Simulation summary

Formula & Space group & Method & Average volume per atom [Å3/atom] \\
\hline
MgTiAuZn & F-43m & PBEsol+SOC & 16.1 \\
Hf2AlN MAX phase & P63/mmc & r²SCAN+rVV10 & 15.5 \\